{"compound": "NiSc", "space_group": "Pm-3m, cubic", "method": "r2SCAN", "RMS Fermi velocity v_F,rms [10⁵ m/s]": 6.26, "plasma frequency ω_p along a [eV]": 6.58, "plasma frequency for light polarized along b [eV]": 6.58, "plasma frequency for light polarized along c [eV]": 6.58}
{"compound": "HfCo2Si2", "space_group": "I4/mmm", "method": "r2SCAN", "RMS Fermi velocity v_F,rms [10⁵ m/s]": 5.04, "plasma frequency ω_p along a [eV]": 3.77, "plasma frequency for light polarized along b [eV]": 3.77, "plasma frequency for light polarized along c [eV]": 5.68}
{"compound": "orthorhombic Co2Si", "method": "r2SCAN", "RMS Fermi velocity v_F,rms [10⁵ m/s]": 2.78}
{"compound": "Co2CaSi2", "space_group": "I4/mmm, tetragonal", "method": "r2SCAN", "RMS Fermi velocity v_F,rms [10⁵ m/s]": 5.55}
{"compound": "Ga3Co8Ta3TiSi", "space_group": "Pm-3m, cubic", "method": "r2SCAN", "RMS Fermi velocity v_F,rms [10⁵ m/s]": 4.67, "plasma frequency ω_p along a [eV]": 2.90, "plasma frequency for light polarized along b [eV]": 2.90, "plasma frequency for light polarized along c [eV]": 2.90}
{"compound": "L12 Ir3Sc", "method": "r2SCAN", "RMS Fermi velocity v_F,rms [10⁵ m/s]": 4.48, "plasma frequency ω_p along a [eV]": 6.22, "plasma frequency for light polarized along b [eV]": 6.22, "plasma frequency for light polarized along c [eV]": 6.22}
{"compound": "MnP-type NiSi", "space_group": "Pnma", "method": "r2SCAN", "RMS Fermi velocity v_F,rms [10⁵ m/s]": 7.44, "plasma frequency ω_p along a [eV]": 5.71, "plasma frequency for light polarized along b [eV]": 5.49, "plasma frequency for light polarized along c [eV]": 5.06}
{"compound": "L12 MnNi3", "space_group": "Pm-3m", "method": "r2SCAN", "RMS Fermi velocity v_F,rms [10⁵ m/s]": 5.79, "plasma frequency ω_p along a [eV]": 5.90, "plasma frequency for light polarized along b [eV]": 5.90, "plasma frequency for light polarized along c [eV]": 5.90}
{"compound": "AlNiNd", "space_group": "P-62m, hexagonal", "method": "r2SCAN", "RMS Fermi velocity v_F,rms [10⁵ m/s]": 3.07, "plasma frequency ω_p along a [eV]": 2.45, "plasma frequency for light polarized along b [eV]": 2.45, "plasma frequency for light polarized along c [eV]": 4.03}
{"compound": "AlFeTa", "space_group": "Imma, orthorhombic", "method": "r2SCAN", "RMS Fermi velocity v_F,rms [10⁵ m/s]": 2.09, "plasma frequency ω_p along a [eV]": 1.79, "plasma frequency for light polarized along b [eV]": 1.78, "plasma frequency for light polarized along c [eV]": 2.07}
{"compound": "Ir2Ru2V", "space_group": "C2/c, monoclinic", "method": "r2SCAN", "RMS Fermi velocity v_F,rms [10⁵ m/s]": 3.31, "plasma frequency ω_p along a [eV]": 3.77, "plasma frequency for light polarized along b [eV]": 4.17, "plasma frequency for light polarized along c [eV]": 4.14}
{"compound": "fluorite-type CoSi2", "space_group": "Fm-3m, cubic", "method": "r2SCAN", "RMS Fermi velocity v_F,rms [10⁵ m/s]": 7.98, "plasma frequency ω_p along a [eV]": 6.54, "plasma frequency for light polarized along b [eV]": 6.54, "plasma frequency for light polarized along c [eV]": 6.54}